With PBEsol on HSE06 geometries, we obtain for Ca on Al's site next to Zn on Al's site in wurtzite AlN (P63mc) (charge 0, spin 1, about C1 symmetry) a total spin population on the Al atoms of 0.03 electrons, a total spin population on the Ca atoms of 0.07 electrons, a total spin population on the N atoms of 1.84 electrons and a total spin population on the Zn atoms of 0.06 electrons.